SrNbNO₂ (I4cm, no. 108), +1% axial strain along [110] at fixed cross-section by SevenNet-l3i5+D3(BJ) (machine-learned potential) (remark: without LO-TO splitting) => highest zone-center phonon frequency 888 cm⁻¹
Sr₂CoIrIn₄ (Amm2, no. 38) by HSEsol => volume 23 Å³ per atom